an O vacancy with added N near the interface of amorphous Al2O3 on amorphous InGaZn4O7, 0.1 Å into the amorphous Al2O3 from interface 1 by r2SCAN meta-GGA (remark: one site in one model; the glass itself may hold the carrier; the same calculation in HSE06 missed its lab check) → (+1/-1) charge transition level above the VBM of amorphous InGaZn4O7 0.68 eV
an O vacancy with added N near the interface of amorphous HfO2 on amorphous InGaZn4O7, 2.7 Å into the amorphous InGaZn4O7 from interface 1 by TASK (remark: one site in one model; the same calculation in HSE06 missed its lab check) → (0/-1) charge transition level above the VBM of amorphous InGaZn4O7 1.13 eV